Calculated properties

With r2SCAN+rVV10//rev-vdW-DF2, we obtain for the reaction RuCp2* → Ru(Cp)* + (Cp)* on Ru(0001) (remark: the same calculation in rev-vdW-DF2 missed its lab check; the saddle is mainly another motion than the bond's breaking) a transition-state energy referenced to the vapor-phase reactant of -0.18 eV.
Calculations on the bond scission step Si2H6* → SiH3SiH2* + H* on the Co/Si-terminated (100) facet of CoSi at an initial coverage of 8.5 Cl* per nm² (in-plane cell area 1.17 nm²) with rev-vdW-DF2 (remark: this method missed its lab check on clean surfaces' barriers; the layer rearranges into a higher form than its reference, and a lower one may exist) yield a transition-state energy referenced to the vapor-phase reactant of 0.82 eV.
With RPBE//rev-vdW-DF2, we obtain for the dissociation of adsorbed Al(CH3)3 into adsorbed Al(CH3)2 and CH3 on I-precovered, Al-terminated θ-CuAl2(001) (6.8 I/nm²) (in-plane cell area 1.46 nm²) (remark: the surface itself rearranges; the layer rearranges into a higher form than its reference, and a lower one may exist; any barrier to entering the layer is left out; only an estimate, as no saddle converged) a transition-state energy referenced to the vapor-phase reactant of 1.39 eV.
With RPBE//rev-vdW-DF2, we obtain for the reaction Ni(CH2CHCH2)(Cp)* → Ni(cyclo[CCHCHCHCH])(CH2CHCH2)* + H* on Si-terminated NiSi2(111) precovered with 2.6 N(CH3)2 per nm² (in-plane cell area 1.15 nm²) a transition-state energy referenced to the vapor-phase reactant of 2.18 eV and a transition-state destabilization relative to the clean surface, both energies referenced to the gas (positive = less stable) of 1.45 eV.
With rev-vdW-DF2, we obtain for the reaction H2O* → OH* + H* on Mo(110) precovered with 2.9 (CH3)3CN per nm² (1.75 nm² cell) (remark: this method missed its lab check on clean surfaces' barriers; any barrier to entering the layer is left out) a transition-state energy referenced to the vapor-phase reactant of -0.19 eV.
With rev-vdW-DF2, we obtain for the surface reaction CH3CH2OH* → CH2CH2OH* + H* on the (111) face of rhodium at an initial methylcyclopentadienyl (MeCp) coverage of 1.9 nm⁻² (in-plane cell area 1.57 nm²) (remark: this method missed its lab check on clean surfaces' barriers; any barrier to entering the layer is left out) a transition-state energy referenced to the vapor-phase reactant of 0.10 eV.
Calculations on the reaction Al(N(CH3)2)3* → Al(N(CH3)2)2* + N(CH3)2* on Al-terminated RuAl(100) precovered with 14.9 Al per nm² (in-plane cell area 1.61 nm²) with rev-vdW-DF2 (remark: this method missed its lab check on clean surfaces' barriers; the layer is metastable) yield a transition-state energy referenced to the vapor-phase reactant of -1.49 eV and a transition-state destabilization relative to the clean surface, both energies referenced to the gas (positive = less stable) of 0.67 eV.
Calculations on the decomposition step of surface-bound cyclic CH2CH2CH2CH2CH2 to cyclic CH2CH2CH2CH2CH plus adsorbed H on Ir(100) with RPBE//rev-vdW-DF2 yield a transition-state energy referenced to the vapor-phase reactant of 0.83 eV.